Computed values

NbZrO4 (P4/mmm, No. 123), +3.6% uniaxial strain along [110] / DFT (PBE) / average DOS within approximately ±0.2 eV of the Fermi level: 0.747 states/eV per atom / energy difference ΔE with respect to the unstrained lattice: 18.24 meV per atom / uniaxial normal stress (compression negative): 15.04 GPa